DFT results

Task: estimate the PBEsol + dilute-defect thermodynamics result for CuAl (space group C2/m) (Al-rich by 0.2 at.%, β = 125°) (remark: the same calculation in r2SCAN missed its lab check on diffusion in compounds).
Answer: effective activation energy at 300 °C of diffusion by the Al vacancy, formation plus migration (along a) 2.21 eV, effective activation energy at 300 °C of diffusion by the Cu vacancy, formation plus migration (along a) 1.43 eV, effective activation energy at 300 °C of diffusion by the Al interstitial, formation plus migration (along a) 1.77 eV and effective activation energy at 300 °C of diffusion by the Cu interstitial, formation plus migration (along a) 2.39 eV

Q: What does r2SCAN + T-matrix and Boltzmann transport give for Ga-site Ti in GaP (q = +1, no scattering by free electrons or holes) (remark: this method missed its lab check on dopants that give free carriers; the defect's scattering is probably a little low)?
A: The lattice thermal conductivity at 300 K (1e17 defects/cm³) is 104 W/(m K), the lattice thermal conductivity at 300 K (1e18 defects/cm³) is 102 W/(m K), the lattice thermal conductivity at 300 K (1e19 defects/cm³) is 89.2 W/(m K), the lattice thermal conductivity at 300 K (1e20 defects/cm³) is 49.9 W/(m K) and the lattice thermal conductivity at 300 K (1e21 defects/cm³) is 19.8 W/(m K).

Task: estimate the DFT (PBEsol) result for randomly placed Al atoms on W sites in W2N (space group I41/amd) (3.1 per 100 lattice sites, or 5% of the W sites).
Answer: root-mean-square displacement of the atoms from their lattice sites 0.05 Å and largest principal strain against the perfect crystal at equal volume (in any cell, uncertain by up to 2 points) 0.9 %

Q: What does PBE0-D3(BJ) give for the gas-phase reaction TiCl3(OtBu) → TiCl3(OH) + Me2C=CH2 (remark: not checked against measurements)?
A: The reaction enthalpy at 298 K is 99.8 kJ/mol and the reaction entropy at 298 K and 1 bar is 185 J/(mol K).